At the MACE-MPA-0+D3(BJ) (machine-learned potential) level, Ga2Al5As7 (C2) (C2 order with 48% unlike pairs) shows a B0 of 85 GPa. At the PET-OMat-S (machine-learned potential) level, ordered Mg0.25Cd0.5Zn0.25S (Pm) (+2.4% (001) biaxial strain, out-of-plane dimension fixed) shows a ΔE vs. the undeformed cell of 10.61 meV atom⁻¹ and an average in-plane stress (tensile positive) of 2.809 GPa. At the GGA-PBEsol level, CuCrSnS4 (Imma) shows a magnetization M of 0.00 μB per atom. According to r²SCAN, MnPdF4 (I4/mcm) has a magnetization M of 0.00 μB per atom.